Calculated properties

reaction cyclo[CH2CH2CH2CHCHCH]* → chd* + H* on Si/Ti-terminated C54-TiSi2(131) (axes a < b < c), chd: 1,3-cyclohexadiene by harmonic transition-state theory on rev-vdW-DF2 (remark: this method missed its lab check on barriers) → log10 of the forward rate constant in s⁻¹ at 200 °C 9.9, log10 of the forward rate constant in s⁻¹ at 300 °C 10.3, log10 of the forward rate constant in s⁻¹ at 400 °C 10.7, lg(k_rev/s⁻¹) at 300 °C, site-normalised, unit coverages 10.1
the reaction BH2OCH(CH2N(CH3)2)(CH3)* → dmap* + BH2* on Ni(111), dmap: 1-dimethylamino-2-propoxide by harmonic transition-state theory on RPBE//rev-vdW-DF2 (remark: a lower, chelated state may have been missed) → log10 of the forward rate constant in s⁻¹ at 200 °C -0.7, log10 of the forward rate constant in s⁻¹ at 300 °C 1.7, log10 of the forward rate constant in s⁻¹ at 400 °C 3.4
CO2* → CO* + O* step on Al-terminated D0₂₃-ZrAl3(110) by harmonic transition-state theory on RPBE//rev-vdW-DF2 → log10 of the forward rate constant in s⁻¹ at 200 °C 9.5, log10 of the forward rate constant in s⁻¹ at 300 °C 10.1, log10 of the forward rate constant in s⁻¹ at 400 °C 10.5, lg(k_rev/s⁻¹) at 300 °C, site-normalised, unit coverages -0.8, log10 γ at 300 °C, γ = reaction probability per gas-surface collision -4.3
reaction Al(N(CH3)2)(iPr-amd)* → Al(iPr-amd)* + N(CH3)2* on Al/Cu-terminated η2-CuAl(001) (axes b < c < a), iPr-amd: N,N'-diisopropylacetamidinate by harmonic transition-state theory on optB88-vdW//rev-vdW-DF2 (remark: the same calculation in rev-vdW-DF2 missed its lab check on barriers) → log10 of the forward rate constant in s⁻¹ at 200 °C 3.6, log10 of the forward rate constant in s⁻¹ at 300 °C 5.5, log10 of the forward rate constant in s⁻¹ at 400 °C 6.8, lg(k_rev/s⁻¹) at 300 °C, site-normalised, unit coverages 9.2
BH3* → BH2* + H* on Mo(110) already carrying 2.7 × 10¹⁴ N(CH3)2/cm², supercell area of 1.12 nm² by harmonic transition-state theory on rev-vdW-DF2 (remark: this method missed its lab check on clean surfaces' barriers) → log10 of the forward rate constant in s⁻¹ at 200 °C 11.0, log10 of the forward rate constant in s⁻¹ at 300 °C 11.4, log10 of the forward rate constant in s⁻¹ at 400 °C 11.8, lg(k_rev/s⁻¹) at 300 °C, site-normalised, unit coverages 8.0
O transfer from IrO(chd)* to the Ir(111) surface, forming Ir(chd)*, chd: 1,3-cyclohexadiene by harmonic transition-state theory on r2SCAN+rVV10//rev-vdW-DF2 (remark: the same calculation in rev-vdW-DF2 missed its lab check on barriers; an adsorbate's ring lies on the surface, and has nearly left its metal) → log10 of the forward rate constant in s⁻¹ at 200 °C 8.0, log10 of the forward rate constant in s⁻¹ at 300 °C 9.0, log10 of the forward rate constant in s⁻¹ at 400 °C 9.7
reaction Al(CH3CH(CH2)CH3)3* → Al(CH3CH(CH2)CH3)2* + CH3CH(CH2)CH3* on Al/Ni-terminated NiAl(110) precovered with 1.8 acac per nm², 1.64 nm² cell, acac: acetylacetonate by harmonic transition-state theory on optB88-vdW//rev-vdW-DF2 (remark: the same calculation in rev-vdW-DF2 missed its lab check on clean surfaces' barriers; may be too fast, as any rise to the separated fragments isn't counted) → log10 of the forward rate constant in s⁻¹ at 200 °C 10.2, log10 of the forward rate constant in s⁻¹ at 300 °C 10.7, log10 of the forward rate constant in s⁻¹ at 400 °C 11.0, base-10 logarithm of the reaction probability per incident gas molecule at 300 °C, if not blocked by the layer 0.0
reaction HfCpCl2* → HfCpCl* + Cl* on Hf/N-terminated HfN(100) by harmonic transition-state theory on rev-vdW-DF2 (remark: this method missed its lab check on barriers) → log10 of the forward rate constant in s⁻¹ at 200 °C 7.2, log10 of the forward rate constant in s⁻¹ at 300 °C 8.1, log10 of the forward rate constant in s⁻¹ at 400 °C 8.7, lg(k_rev/s⁻¹) at 300 °C, site-normalised, unit coverages 8.3
reaction RhCp(CO)2* → RhCp(CO)* + CO* on Rh(111) precovered with 7.6 CO per nm², supercell area of 1.57 nm² by harmonic transition-state theory on optB88-vdW//rev-vdW-DF2 (remark: the same calculation in rev-vdW-DF2 missed its lab check on clean surfaces' barriers; may be too fast, as any rise to the separated fragments isn't counted) → log10 of the forward rate constant in s⁻¹ at 200 °C 12.2, log10 of the forward rate constant in s⁻¹ at 300 °C 12.3, log10 of the forward rate constant in s⁻¹ at 400 °C 12.4, base-10 logarithm of the reaction probability per incident gas molecule at 300 °C, if not blocked by the layer 0.0
SiH2I2* → SiH2I* + I* step on Si-terminated t-MoSi2(112) at a CO precoverage of 9.7 nm⁻², supercell area of 1.24 nm² by harmonic transition-state theory on optB88-vdW//rev-vdW-DF2 (remark: the same calculation in rev-vdW-DF2 missed its lab check on clean surfaces' barriers; the surface itself rearranges; the layer rearranges into a lower form than its reference; an adsorbed state may be short-lived; the layer has a lower arrangement that the search missed; the barrier may be too high, as the path starts above the reactants' lowest state; counts from the reactant's rearranged layer; the top may be too high, as its layer is in a higher form than the reactant's; may include a further rebuilding of the surface) → log10 of the forward rate constant in s⁻¹ at 200 °C -9.9, log10 of the forward rate constant in s⁻¹ at 300 °C -6.0, log10 of the forward rate constant in s⁻¹ at 400 °C -3.3
Pt(CH2CHCH2)(CH2CHCH)* → Pt(CH2CHCH2)* + CH2CHCH* on Pt(111) by harmonic transition-state theory on r2SCAN+rVV10//rev-vdW-DF2 (remark: the same calculation in rev-vdW-DF2 missed its lab check on barriers) → log10 of the forward rate constant in s⁻¹ at 200 °C 9.1, log10 of the forward rate constant in s⁻¹ at 300 °C 9.7, log10 of the forward rate constant in s⁻¹ at 400 °C 10.2, lg(k_rev/s⁻¹) at 300 °C, site-normalised, unit coverages 8.8
SiH3N(C(CH3)(NCH(CH3)2))(CH(CH3)2)* → SiH2N(C(CH3)(NCH(CH3)2))(CH(CH3)2)* + H* on the Ni/Si-terminated NiSi(111) surface by harmonic transition-state theory on r2SCAN+rVV10//rev-vdW-DF2 (remark: the same calculation in rev-vdW-DF2 missed its lab check on barriers; a lower, chelated state may have been missed) → log10 of the forward rate constant in s⁻¹ at 200 °C 11.0, log10 of the forward rate constant in s⁻¹ at 300 °C 11.3, log10 of the forward rate constant in s⁻¹ at 400 °C 11.5